Calculated properties

a Si dangling bond (backed by two Si and one O) near the interface of SiO2 on Si0.75Ge0.25(001) strained to Si, 0.7 Å into the Si0.75Ge0.25 from interface 2, total charge 0, reaction: Si• + H2O → Si-OH + H by LC-ωPBE + transition-state theory with a kT/h prefactor (remark: one path at one site in one model; the bonds that change differ from those named; the released atom ends up bonded, not free; an end point may not be fully relaxed; only one step of a longer route, starting from an intermediate; not checked against measurements) -> log10 k_−1 (k_−1 in s⁻¹, reverse step, ZPE-corrected) at 125 °C -1.4, log10 k_−1 (k_−1 in s⁻¹, reverse step, ZPE-corrected) at 400 °C 4.7